PBEsol run on Sn4Ge6S2TeSe7 (Pm) finished: density = 5.835 g cm⁻³, average distance from each atom to its closest neighbor = 2.714 Å, a = 6.955 Å, b-axis length = 4.019 Å, lattice parameter c = 17.00 Å, angle between the a and c axes of the conventional cell = 97.56 °
PET-MAD-S 1.6 (machine-learned potential) run on Sc3TaNb2C6 (C2/m) finished: bulk modulus B_0 = 213 GPa
PBEsol+D3(BJ) run on RbLiZnSe2 (I-4m2), neutral vacant Zn site (Va_Zn), supercell of 25 atoms (remark: doubtful: the moment doesn't fit the electron count, so bands are partly filled on this k-mesh) finished: calculated widest gap in the density of states around E_F = 2.333 eV, calculated highest occupied to lowest unoccupied eigenvalue gap = 0.000 eV
PBEsol0 run on FeTi2O5 (Cmcm), neutral vacant O site (Va_O) (next to 2 Fe and 2 Ti), supercell of 48 atoms (remark: doubtful: differences from other cells or methods may come from unequal k-meshes, smearings or other settings) finished: M_tot per cell = 24 μ_B